Simulation summary

## cubic Lu-In compound LuIn<sub>3</sub> [No. 221]
DFT (PBEsol) results
frequency of the lowest Γ-point optical mode (negative values denote imaginary frequencies): 90.09 1/cm